{"compound": "CoGa5", "space_group": "I4/mcm", "system": "neutral interstitial boron atom, 24-atom cell, Co-rich", "method": "PBEsol", "formation energy E_f [eV]": 1.36}
{"compound": "HgS3Sn2", "space_group": "I4/mmm", "system": "neutral sulfur on the tin site, 30-atom cell, from the pure elements", "method": "r2SCAN", "formation energy E_f [eV]": 1.45}
{"compound": "CaSi8Y3", "space_group": "P-4m2", "system": "neutral silicon vacancy (site 2 of 4), 48-atom cell, from the pure elements", "method": "HSE06", "remark": "doubtful: it includes the strain energy of another functional's geometry", "formation energy E_f [eV]": -0.19}
{"compound": "Mn2O7V2", "space_group": "P-1", "system": "neutral vanadium on the manganese site, 66-atom cell, from the pure elements", "method": "PBEsol", "formation energy E_f [eV]": -1.29}
{"compound": "Ba3O9TiZr2", "space_group": "P-3m1", "system": "neutral barium self-interstitial, 30-atom cell, from the pure elements", "method": "HSE06", "remark": "doubtful: it includes the strain energy of another functional's geometry", "formation energy E_f [eV]": 8.59}
{"compound": "GaO6ScZn3", "space_group": "R3m", "system": "neutral zinc vacancy (site 3 of 3), 33-atom cell, from the pure elements", "method": "SevenNet-0 (machine-learned potential)", "formation energy E_f [eV]": 5.26}
{"compound": "Ag6Pt7", "space_group": "R-3m", "system": "neutral silver on the platinum site (6-fold site), 52-atom cell, Ag-rich", "method": "r2SCAN+SOC", "remark": "doubtful: it includes the strain energy of another functional's geometry", "formation energy E_f [eV]": 0.45}
{"compound": "Ni6P4Sc", "space_group": "P-6m2", "system": "neutral interstitial hydrogen atom, 33-atom cell, from the pure elements", "method": "HSE06", "remark": "doubtful: it includes the strain energy of another functional's geometry", "formation energy E_f [eV]": 1.32}
{"compound": "Pt4Cu2Al9", "space_group": "P-1", "system": "neutral Al vacancy (next to 6 Al and 5 Pt), 30-atom cell, from the pure elements", "method": "PBEsol", "formation energy E_f [eV]": 2.37}
{"compound": "ordered Sn0.375Ge0.5625Si0.0625", "space_group": "Cm", "system": "neutral tin vacancy (site 1 of 6), 32-atom cell, from the pure elements", "method": "r2SCAN", "remark": "doubtful: a label or description may not fit the structure that was computed", "formation energy E_f [eV]": 1.30}
{"compound": "CdMgSe3Zn", "space_group": "P3m1", "system": "neutral cadmium on the zinc site (site 2 of 2), 48-atom cell, from the pure elements", "method": "r2SCAN", "formation energy E_f [eV]": 0.06}
{"compound": "Rb2As3", "space_group": "Fmmm", "system": "neutral Cu interstitial, 30-atom cell, Rb-rich", "method": "PBEsol", "formation energy E_f [eV]": 1.10}
{"compound": "Ni5SiSe2", "system": "neutral Ni-on-Se antisite in a sheet, 32-atom cell, from the pure elements", "method": "r2SCAN", "remark": "doubtful: the cells may be in different spin or electronic states, so their differences needn't come from the stated change", "formation energy E_f [eV]": 3.07}
{"compound": "ordered Mg0.75Zn0.25O", "space_group": "C2/c", "system": "neutral zinc on the magnesium site (site 2 of 2), 32-atom cell, from the pure elements", "method": "PBEsol", "formation energy E_f [eV]": 2.80}
{"compound": "CaCl6CsMn", "space_group": "C2", "system": "neutral interstitial copper atom, 27-atom cell, from the pure elements", "method": "PBEsol", "formation energy E_f [eV]": -0.18}
{"compound": "Cd3Sn3WO12", "space_group": "R3", "system": "neutral Sn vacancy, 38-atom cell, from the pure elements", "method": "BLYP", "remark": "doubtful: it includes the strain energy of another functional's geometry", "formation energy E_f [eV]": 9.23}
{"compound": "Ge7Si4Sn3", "space_group": "R3", "system": "neutral germanium vacancy (site 2 of 3), 28-atom cell, from the pure elements", "method": "r2SCAN", "remark": "doubtful: a label or description may not fit the structure that was computed", "formation energy E_f [eV]": 3.12}
{"compound": "ordered TiPtCuIn0.5Al0.5", "space_group": "P-4m2", "system": "neutral titanium on the aluminum site, 32-atom cell, from the pure elements", "method": "r2SCAN", "formation energy E_f [eV]": 1.00}
{"compound": "Mo6Ta5Zr", "space_group": "C2/m", "system": "neutral tantalum vacancy (site 2 of 3), 24-atom cell, from the pure elements", "method": "optB88-vdW", "remark": "doubtful: it includes the strain energy of another functional's geometry", "formation energy E_f [eV]": 4.32}
{"compound": "AlBa2", "space_group": "I4/mmm", "system": "neutral barium self-interstitial, 27-atom cell, Al-rich", "method": "HSE06", "remark": "doubtful: it includes the strain energy of another functional's geometry", "formation energy E_f [eV]": 1.43}
{"compound": "ordered W0.875Mo0.125", "space_group": "R-3m", "system": "neutral interstitial nitrogen atom, 32-atom cell, W-rich", "method": "MS0", "remark": "doubtful: it includes the strain energy of another functional's geometry", "formation energy E_f [eV]": 1.62}
{"compound": "Al2AuTi", "space_group": "P4/mmm", "system": "neutral titanium vacancy, 32-atom cell, from the pure elements", "method": "r2SCAN+SOC", "formation energy E_f [eV]": 1.95}
{"compound": "Pb2S2SeSn", "space_group": "P1", "system": "neutral tin on the selenium site (next to 3 Pb and 3 Sn), 36-atom cell, from the pure elements", "method": "SCAN", "remark": "doubtful: it includes the strain energy of another functional's geometry", "formation energy E_f [eV]": 1.92}
{"compound": "Ba3O9ScZr2", "space_group": "P-3m1", "system": "neutral barium on the zirconium site, 30-atom cell, from the pure elements", "method": "SevenNet-0 (machine-learned potential)", "formation energy E_f [eV]": 7.11}
{"compound": "O4SbSc", "space_group": "I41md", "system": "neutral scandium vacancy, 24-atom cell, from the pure elements", "method": "vdW-DF-cx", "remark": "doubtful: it includes the strain energy of another functional's geometry", "formation energy E_f [eV]": 14.74}
{"compound": "CuGaMg3Y3Zn", "space_group": "P3", "system": "neutral magnesium vacancy, 27-atom cell, from the pure elements", "method": "PET-OMat-S (machine-learned potential)", "formation energy E_f [eV]": 1.48}
{"compound": "AlIrLa", "space_group": "Pnma", "system": "neutral iridium vacancy, 24-atom cell, from the pure elements", "method": "vdW-DF-cx", "remark": "doubtful: it includes the strain energy of another functional's geometry", "formation energy E_f [eV]": 2.24}
{"compound": "AgH2O5S", "space_group": "P-1", "system": "neutral silver vacancy (site 1 of 2), 36-atom cell, from the pure elements", "method": "LDA", "remark": "doubtful: it includes the strain energy of another functional's geometry", "formation energy E_f [eV]": 1.59}
{"compound": "Al3Cu2Hf3Rh", "space_group": "P31m", "system": "neutral aluminum on the copper site, 54-atom cell, from the pure elements", "method": "r2SCAN", "formation energy E_f [eV]": -0.39}
{"compound": "Hf4TaSSe9", "space_group": "P1", "system": "neutral Ta-on-Hf antisite (site 3 of 4), 30-atom cell, from the pure elements", "method": "LDA", "remark": "doubtful: it includes the strain energy of another functional's geometry", "formation energy E_f [eV]": 1.93}
{"compound": "Bi2Sb4SeTe8", "space_group": "P3m1", "system": "neutral bismuth vacancy (site 1 of 2), 45-atom cell, from the pure elements", "method": "rVV10", "formation energy E_f [eV]": 2.20}
{"compound": "Ge3Pt2W", "space_group": "Pmc21", "system": "neutral germanium self-interstitial, 24-atom cell, from the pure elements", "method": "PBEsol", "formation energy E_f [eV]": 4.74}